First-principles data

* MgMoO$_{3}$ (11$\bar{1}$) [C2/m]: DFT-r2SCAN γ$_{surf}$ 1.27 J/m2
* BaAl$_{4}$ [I4/mmm]: DFT-PBE ρ 3.44 g cm⁻³, E$_{compound}$ − E$_{competing}$ phases -97 meV/atom, crystal binding energy relative to isolated atoms 3.37 eV atom⁻¹, density of states at the Fermi level 0.26 per eV per atom; vs measured: density 3.54 g/cm³ (X-ray density)
* ScSbO$_{4}$ [I4$_{1}$md]: DFT-HSE06 calculated minimum direct band gap 3.04 eV
* Ra$_{3}$LaCoO$_{6}$ [R$\bar{3}$c]: DFT-r2SCAN ρ 8.44 g cm⁻³, crystal binding energy relative to isolated atoms 5.30 eV atom⁻¹